Computed values

the gas-phase reaction CH3CH2OH + cyclo[NHSiH2NHSiH2] → CH3CH2OSiH2NHSiH2NH2, second reactant: a molecular model of a silazane ring of two Si; surface modeled: silicon nitride by ωB97M-V//ωB97X-D3(BJ) -> Eckart-barrier tunneling enhancement factor at the highest saddle point at 100 °C 1.2, Eckart-barrier tunneling enhancement factor at the highest saddle point at 200 °C 1.1, Eckart-barrier tunneling enhancement factor at the highest saddle point at 300 °C 1.1, Eckart-barrier tunneling enhancement factor at the highest saddle point at 400 °C 1.1
gas-phase abstraction Ru(cymene)(chd) + H → Ru(cyclo[C(CH(CH3)2)CHCHC(CH2)CHCH])(chd) + H2, chd: 1,3-cyclohexadiene, cymene: p-cymene by ωB97M-V//ωB97X-D3(BJ) -> Eckart-barrier tunneling enhancement factor at the highest saddle point at 100 °C 4.7, Eckart-barrier tunneling enhancement factor at the highest saddle point at 200 °C 2.6, Eckart-barrier tunneling enhancement factor at the highest saddle point at 300 °C 1.9, Eckart-barrier tunneling enhancement factor at the highest saddle point at 400 °C 1.6
the gas-phase reaction Si(OCH3)3(CH2CH2CH3) + B(OH)(OSiH3)2 → Si(OCH3)2(CH2CH2CH3)(OB(OSiH3)2) + CH3OH, second reactant: a molecular model of boron's hydroxyl; surface modeled: silica by ωB97M-V//ωB97X-D3(BJ) -> Eckart-barrier tunneling enhancement factor at the highest saddle point at 100 °C 1.1, Eckart-barrier tunneling enhancement factor at the highest saddle point at 200 °C 1, Eckart-barrier tunneling enhancement factor at the highest saddle point at 300 °C 1, Eckart-barrier tunneling enhancement factor at the highest saddle point at 400 °C 1
reaction of RhCl(CO)2 with H2O2 to form Rh(OOH)(CO)2 and HCl in the gas phase by ωB97M-V//ωB97X-D3(BJ) -> Eckart-barrier tunneling enhancement factor at the highest saddle point at 100 °C 1, Eckart-barrier tunneling enhancement factor at the highest saddle point at 200 °C 1, Eckart-barrier tunneling enhancement factor at the highest saddle point at 300 °C 1, Eckart-barrier tunneling enhancement factor at the highest saddle point at 400 °C 1
reaction of SnCl4 with HCOOH to form Sn(HCOO)Cl3 and HCl in the gas phase by ωB97M-V//ωB97X-D3(BJ) -> Eckart-barrier tunneling enhancement factor at the highest saddle point at 100 °C 1, Eckart-barrier tunneling enhancement factor at the highest saddle point at 200 °C 1, Eckart-barrier tunneling enhancement factor at the highest saddle point at 300 °C 1, Eckart-barrier tunneling enhancement factor at the highest saddle point at 400 °C 1
gas-phase ligand exchange between TaF5 and SiH2I2 to form TaF4I and SiH2FI by ωB97M-V//ωB97X-D3(BJ) -> Eckart-barrier tunneling enhancement factor at the highest saddle point at 100 °C 1, Eckart-barrier tunneling enhancement factor at the highest saddle point at 200 °C 1, Eckart-barrier tunneling enhancement factor at the highest saddle point at 300 °C 1, Eckart-barrier tunneling enhancement factor at the highest saddle point at 400 °C 1
gas-phase silylation reaction TiCl4 + SiH4 → Ti(SiH3)Cl3 + HCl by ωB97M-V//ωB97X-D3(BJ) -> Eckart-barrier tunneling enhancement factor at the highest saddle point at 100 °C 1.2, Eckart-barrier tunneling enhancement factor at the highest saddle point at 200 °C 1.1, Eckart-barrier tunneling enhancement factor at the highest saddle point at 300 °C 1.1, Eckart-barrier tunneling enhancement factor at the highest saddle point at 400 °C 1
the gas-phase silylation CuCl + SiH2Cl2 → Cu(SiHCl2) + HCl by ωB97M-V//ωB97X-D3(BJ) -> Eckart-barrier tunneling enhancement factor at the highest saddle point at 100 °C 1.9, Eckart-barrier tunneling enhancement factor at the highest saddle point at 200 °C 1.5, Eckart-barrier tunneling enhancement factor at the highest saddle point at 300 °C 1.3, Eckart-barrier tunneling enhancement factor at the highest saddle point at 400 °C 1.2
gas-phase reaction MoH2Cp2 + Si(OH)4 → MoH2(OSi(OH)3)Cp + CpH, second reactant: a molecular model of a silanol, in a model with no Si-H; surface modeled: silica by ωB97M-V//ωB97X-D3(BJ) -> Eckart-barrier tunneling enhancement factor at the highest saddle point at 100 °C 3.3, Eckart-barrier tunneling enhancement factor at the highest saddle point at 200 °C 2.1, Eckart-barrier tunneling enhancement factor at the highest saddle point at 300 °C 1.6, Eckart-barrier tunneling enhancement factor at the highest saddle point at 400 °C 1.4
formation of Rh(SiH3)(CO)4 from RhH(CO)4 and SiH2 via gas-phase insertion by ωB97M-V//ωB97X-D3(BJ) -> Eckart-barrier tunneling enhancement factor at the highest saddle point at 100 °C 1, Eckart-barrier tunneling enhancement factor at the highest saddle point at 200 °C 1, Eckart-barrier tunneling enhancement factor at the highest saddle point at 300 °C 1, Eckart-barrier tunneling enhancement factor at the highest saddle point at 400 °C 1
gas-phase reaction HfI4 + Si(OH)(CH3)(OSiH3)2 → Hf(OSi(CH3)(OSiH3)2)I3 + HI, second reactant: a molecular model of a silanol beside a methyl; surface modeled: a low-k organosilicate by ωB97M-V//ωB97X-D3(BJ) (remark: another of the model's groups binds in the highest saddle, which may lie too low) -> Eckart-barrier tunneling enhancement factor at the highest saddle point at 100 °C 1, Eckart-barrier tunneling enhancement factor at the highest saddle point at 200 °C 1, Eckart-barrier tunneling enhancement factor at the highest saddle point at 300 °C 1, Eckart-barrier tunneling enhancement factor at the highest saddle point at 400 °C 1
the gas-phase ligand exchange Ru(Me-amd)2(CO)2 + BH3 → RuH(Me-amd)(CO)2 + BH2N(C(CH3)(NCH3))(CH3), Me-amd: N,N'-dimethylacetamidinate by ωB97M-V//ωB97X-D3(BJ) -> Eckart-barrier tunneling enhancement factor at the highest saddle point at 100 °C 1, Eckart-barrier tunneling enhancement factor at the highest saddle point at 200 °C 1, Eckart-barrier tunneling enhancement factor at the highest saddle point at 300 °C 1, Eckart-barrier tunneling enhancement factor at the highest saddle point at 400 °C 1
reaction of RuOF4 with HCl to form RuOClF3 and HF in the gas phase by ωB97M-V//ωB97X-D3(BJ) -> Eckart-barrier tunneling enhancement factor at the highest saddle point at 100 °C 1.2, Eckart-barrier tunneling enhancement factor at the highest saddle point at 200 °C 1.1, Eckart-barrier tunneling enhancement factor at the highest saddle point at 300 °C 1.1, Eckart-barrier tunneling enhancement factor at the highest saddle point at 400 °C 1.1
the gas-phase oxidative addition Rh(CH2CHCH2)(CO)2 + Si2H6 → Rh(CH2CHCH2)(SiH3)2(CO)2 by ωB97M-V//ωB97X-D3(BJ) -> Eckart-barrier tunneling enhancement factor at the highest saddle point at 100 °C 1, Eckart-barrier tunneling enhancement factor at the highest saddle point at 200 °C 1, Eckart-barrier tunneling enhancement factor at the highest saddle point at 300 °C 1, Eckart-barrier tunneling enhancement factor at the highest saddle point at 400 °C 1
gas-phase silylation MoH2Cp2 + SiH2Cl2 → MoH(SiHCl2)Cp2 + H2 by ωB97M-V//ωB97X-D3(BJ) -> Eckart-barrier tunneling enhancement factor at the highest saddle point at 100 °C 1.1, Eckart-barrier tunneling enhancement factor at the highest saddle point at 200 °C 1.1, Eckart-barrier tunneling enhancement factor at the highest saddle point at 300 °C 1.1, Eckart-barrier tunneling enhancement factor at the highest saddle point at 400 °C 1
gas-phase reaction Mo(MeCp)(CO)2(NO) + Si(OH)(NH2)3 → Mo(OSi(NH2)3)(CO)2(NO) + MeCpH, second reactant: a molecular model of a silanol on nitride; surface modeled: silicon nitride; MeCpH: 1-methylcyclopentadiene by ωB97M-V//ωB97X-D3(BJ) (remark: another of the model's groups binds in the highest saddle, which may lie too low) -> Eckart-barrier tunneling enhancement factor at the highest saddle point at 100 °C 1, Eckart-barrier tunneling enhancement factor at the highest saddle point at 200 °C 1, Eckart-barrier tunneling enhancement factor at the highest saddle point at 300 °C 1, Eckart-barrier tunneling enhancement factor at the highest saddle point at 400 °C 1
gas-phase reaction HfCl4 + C6H5OH → Hf(OC6H5)Cl3 + HCl, second reactant: a molecular model of a phenolic hydroxyl; surface modeled: an oxidised carbon mask, or a resist by ωB97M-V//ωB97X-D3(BJ) -> Eckart-barrier tunneling enhancement factor at the highest saddle point at 100 °C 1.2, Eckart-barrier tunneling enhancement factor at the highest saddle point at 200 °C 1.1, Eckart-barrier tunneling enhancement factor at the highest saddle point at 300 °C 1.1, Eckart-barrier tunneling enhancement factor at the highest saddle point at 400 °C 1.1
addition channel of the gas-phase MoO2F2 + Si2H6 reaction leading to MoO(SiH3O)(SiH3)F2 by ωB97M-V//ωB97X-D3(BJ) -> Eckart-barrier tunneling enhancement factor at the highest saddle point at 100 °C 1, Eckart-barrier tunneling enhancement factor at the highest saddle point at 200 °C 1, Eckart-barrier tunneling enhancement factor at the highest saddle point at 300 °C 1, Eckart-barrier tunneling enhancement factor at the highest saddle point at 400 °C 1
the gas-phase oxidative addition CuCl + SiH2Cl2 → CuH(SiHCl2)Cl by ωB97M-V//ωB97X-D3(BJ) -> Eckart transmission coefficient κ at 100 °C (highest TS, triplet pathway) 1, Eckart transmission coefficient κ at 200 °C (highest TS, triplet pathway) 1, Eckart transmission coefficient κ at 300 °C (highest TS, triplet pathway) 1, Eckart transmission coefficient κ at 400 °C (highest TS, triplet pathway) 1
the gas-phase reaction MoOF4 + SiH(OSiH3)3 → Mo(Si(OSiH3)3)(OH)F4, second reactant: a molecular model of a hydride; surface modeled: silica by ωB97M-V//ωB97X-D3(BJ) -> Eckart-barrier tunneling enhancement factor at the highest saddle point at 100 °C 6, Eckart-barrier tunneling enhancement factor at the highest saddle point at 200 °C 2.6, Eckart-barrier tunneling enhancement factor at the highest saddle point at 300 °C 1.9, Eckart-barrier tunneling enhancement factor at the highest saddle point at 400 °C 1.5
WF6 + CH3 → WF5 + CH3F (abstraction, gas phase) by ωB97M-V//ωB97X-D3(BJ) -> Eckart-barrier tunneling enhancement factor at the highest saddle point at 100 °C 1.9, Eckart-barrier tunneling enhancement factor at the highest saddle point at 200 °C 1.5, Eckart-barrier tunneling enhancement factor at the highest saddle point at 300 °C 1.3, Eckart-barrier tunneling enhancement factor at the highest saddle point at 400 °C 1.2
gas-phase reaction RuCp2 + SiH(NH2)3 → RuHCp + Si(NH2)3(cyclo[CHCHCHCHCH]), second reactant: a molecular model of a hydride on nitride; surface modeled: silicon nitride by ωB97M-V//ωB97X-D3(BJ) (remark: another of the model's groups binds in the highest saddle, which may lie too low) -> Eckart-barrier tunneling enhancement factor at the highest saddle point at 100 °C 1, Eckart-barrier tunneling enhancement factor at the highest saddle point at 200 °C 1, Eckart-barrier tunneling enhancement factor at the highest saddle point at 300 °C 1, Eckart-barrier tunneling enhancement factor at the highest saddle point at 400 °C 1
gas-phase reaction Al(CH3CH(CH3)O)(CH3)2 + SiCl(OSiH3)3 → Al(CH3)2Cl + Si(OSiH3)3(OCH(CH3)2), second reactant: a molecular model of a chloride; surface modeled: silica by ωB97M-V//ωB97X-D3(BJ) -> Eckart-barrier tunneling enhancement factor at the highest saddle point at 100 °C 1, Eckart-barrier tunneling enhancement factor at the highest saddle point at 200 °C 1, Eckart-barrier tunneling enhancement factor at the highest saddle point at 300 °C 1, Eckart-barrier tunneling enhancement factor at the highest saddle point at 400 °C 1
gas-phase reaction MoCl5 + Si(OH)(OSiH3)3 → Mo(OSi(OSiH3)3)Cl4 + HCl, second reactant: a molecular model of a lone silanol; surface modeled: silica by ωB97M-V//ωB97X-D3(BJ) -> Eckart-barrier tunneling enhancement factor at the highest saddle point at 100 °C 1, Eckart-barrier tunneling enhancement factor at the highest saddle point at 200 °C 1, Eckart-barrier tunneling enhancement factor at the highest saddle point at 300 °C 1, Eckart-barrier tunneling enhancement factor at the highest saddle point at 400 °C 1